Simulation summary

Within r2SCAN ΔSCF on r2SCAN+rVV10 geometries, a Sb atom (in C4H10O2Sb; bonded to 2 O, and to Si of the surface) of the adsorbed product of the step Si-H* + Sb(OEt)3 → Si-Sb(OEt)2* + EtOH on Si(100)-(2×1) with two H atoms per dimer, one at each end (θ = 0.85 nm⁻²) (remark: its lab check passed, but had no case like this; its calibration, in a metal, may not carry over; the product may have lower forms; less sure, as electrons probably drifted into a level that the hole pulls down) is found to have a Sb 3d5/2 binding energy (referenced to the vacuum level of the adsorbate-free surface, calibrated to one measured line) of 533.89 eV.